We ran r2SCAN on the recoil ejection of TiCl from the surface of chlorinated rutile TiO2(110), with 2.6 terminal Cl and 2.6 bridging Cl per nm² (kick along the outward normal to the group TiCl as a whole, which has 5 Ti-O bonds to the surface and whose Ti lies 2.21 Å below the highest atom, 1.15 nm² cell at 0 K) and found that its ⟨d(Ti-O)⟩ to the surface before the kick is 2.03 angstrom, its Ti-Cl bond length within the group before the kick is 2.21 angstrom, its total Bader charge of the group before recoil is 1.73 e, its Bader charge on the kicked Ti atom before the kick is 2.22 e and its average QTAIM charge of the O atoms directly bonded to it before the impulse is -1.15 e.